DFT results

Compound, System, Functional, Interatomic distance R(Ru-F) for the bond cleaved during the reaction [Å], MBO of the Ru–F bond that breaks in the reaction, C–F distance (bond formed in the reaction) [Å], Mayer bond order for the carbon–fluorine bond established in the course of the reaction
the reactant complex of the gas-phase abstraction RuF5 + CH3 → RuF4 + CH3F, quintet, ωB97X-D3(BJ), 1.84, 0.86, 2.86, 0.00